Formula & System & Method & Result \\
\hline
first intermediate in the aqueous cleavage of the Zr-O bond of ZrF3-OSi(OH)3 (a cluster model of a silicate of Zr) by HF with H3O⁺ & 3 further explicit waters, etchant at 1 mol/L, its parts already together, a path on which the metal first binds the new group; at this point: with the bond whole and a new group other than water on the metal & ωB97M-V/SMD//B3LYP-D4 & Zr-O WBO (bond to leaving group) 0.76; q_IAO(central Zr) 1.87 e; leaving-oxygen IAO charge -0.94 e \\
first intermediate along the aqueous pathway for HF cleavage of the Zr-O bond of Zr(OH)₂F-OZr(OH)₃ with H₃O⁺ present (ZrO₂ cluster) & 3 further explicit waters, etchant at 1 mol/L, its parts already together, a path on which the metal first binds the new group; at this point: with the bond whole and a new group other than water on the metal & ωB97M-V/SMD//B3LYP-D4 & Zr-O WBO (bond to leaving group) 0.93 \\